First-principles data

formula; symmetry; theory; DOS at the Fermi level [per eV per atom]
TiTaRh; Cmcm; DFT (r2SCAN); 0.85
MgZr4Co2In4; P2/m; DFT (r2SCAN); 0.52
Ba3Ga2Ge3; Cmcm; DFT (r2SCAN); 0.27
K2Cu2UTe4; C2/m; r2SCAN+rVV10; 0.27
Pd3PtSb2; Cmc21; DFT (r2SCAN); 0.23
Sr2Au3In4Bi; P-4m2; DFT (r2SCAN); 0.32
VNiAl; Cmcm; DFT (r2SCAN); 0.85
LaPd2Ga2; P4/nmm; DFT (r2SCAN); 0.65
Fe3Al; I4/mmm; DFT (r2SCAN); 0.51
CrPd12Al3; P4/mmm; DFT (r2SCAN); 0.73
BaMg2PtZn; I4mm; DFT (r2SCAN); 0.50
Pd8Sn2B; Immm; DFT (r2SCAN); 0.35
HfZn3; P63/mmc; DFT (r2SCAN); 0.45
La2Co2Al; C2/c; DFT (r2SCAN); 0.69
YSnSi; Cmcm; DFT (r2SCAN); 0.40
Nb4GeC2As; P-6m2; DFT (r2SCAN); 0.34
CaNi6Sb4; P-6m2; DFT (r2SCAN); 0.46
CoRhPt2; Cmmm; DFT (r2SCAN); 0.91
Sr2IrSn8; P4/mmm; DFT (r2SCAN); 0.24
VRh3Zn2; Cmmm; DFT (r2SCAN); 0.39
Y3CoNi; C2/m; DFT (r2SCAN); 0.77
ScAgSb2; P4/nmm; DFT (r2SCAN); 0.30
Zr3IrC; Cmcm; DFT (r2SCAN); 0.77
NiCuSn; P42/mmc; DFT (r2SCAN); 0.40